When ordered Si₀.₇₅Ge₀.₂₅ (P-4m2) is calculated with PET-OMat-S (machine-learned potential), the G_Hill is 57.56 GPa, the Young's modulus (Voigt–Reuss–Hill average) is 139.3 GPa, the ΔH_mix from the Fd-3m end members Si and Ge is 15.12 meV per atom, the ν (Hill average) is 0.210, the polycrystalline longitudinal sound velocity is 7.130 km/s and the S-wave velocity of the polycrystalline material is 4.321 km/s.